crystal	system	functional	remark	Nb contribution to the conduction band minimum [%]	difference in conduction band edge energy between spin channels (minority minus majority) [eV]
InGaZnO4 (R3m) with Nb on 25% of the Ga sites (3.1×10²¹ cm⁻³)	crystal with Ga and Zn in separate layers, periodic array of neutral dopants, at the undoped r2SCAN lattice, site symmetry m, no spin-orbit coupling	r2SCAN	not checked against measurements; another form is close in energy, and other methods may prefer it; dopant states pin the Fermi level, so the carrier count is an estimate	2.4	0.072
β-Ga₂O₃ (C2/m) with 4.17% Nb occupancy of the Ga sublattice (N_Nb = 1.6×10²¹ cm⁻³)	periodic array of neutral dopants, site beside 6 O, at the undoped r2SCAN lattice, site symmetry m, no spin-orbit coupling	HSE06 on r2SCAN geometries	not checked against measurements; dopant states pin the Fermi level, so the carrier count is an estimate	5.2	-0.012
2H-MoSe₂ (P63/mmc) with 12.5% of the Mo atoms replaced by Nb (2.0×10²¹ cm⁻³)	bulk layered crystal, periodic array of neutral dopants, at the undoped r2SCAN+rVV10 lattice, no spin-orbit coupling	HSE06 on r2SCAN+rVV10 geometries	not checked against measurements	2.2	0.021